Q: What does r2SCAN+U shifted to the HSE06 gap give for Ca5Co3Si4O16 (P-1)?
A: The n (λ = 589 nm, E at 3° to c) is 1.71, the index of refraction at 16° to the b-axis for a wavelength of 589 nm is 1.73 and the refractive index for 589 nm light polarised at an angle of 17° to the a-axis is 1.74.

Q: What does r2SCAN give for ScFe2In (Pmma)?
A: The D(E_F) is 0.62 per eV per atom.

Q: What does r2SCAN+rVV10 give for La4 N2 S3 (C2/m, #12)?
A: The K/μ is 1.94, the longitudinal wave speed c_L is 4.51 km/s, the transverse elastic wave velocity v_t is 2.49 km/s, the Debye velocity is 2.78 km/s, the T_Debye is 283 K and the minimum phonon thermal conductivity is 0.62 W m-1 K-1.

Q: What does HSE06 give for As2 Li1 Nb1 O7 (P1, #1)?
A: The calculated energy gap is 4.29 eV.

Q: What does r2SCAN give for Au12 La2 Si7 (P-3, #147)?
A: The ρλ along the worst axis is 31.7 ×10⁻¹⁶ Ω m².

Q: What does r2SCAN + SOC give for PtBr4 (P2/c)?
A: The spin splitting of the valence band is 0.00 meV, the valence-band spin-splitting coefficient α is 0.00 eV Å, the spin splitting Δ_CB is 0.00 meV and the conduction band spin splitting parameter α_c is 0.00 eV Å.

Q: What does r2SCAN shifted to the HSE06 gap give for K2 Li1 O4 P1 (C2/m, #12)?
A: The static index of refraction (electronic only) is 1.56, the high-frequency dielectric constant is 2.43, the real part of the complex refractive index at 589 nm is 1.57, the Δn(λ → ∞) is 0.009, the birefringence at a wavelength of 589 nm is 0.009 and the V_d is 78.

Task: estimate the r2SCAN+rVV10 result for CsTlSiSeS2 (C2/m).
Answer: heat of formation -0.99 eV atom⁻¹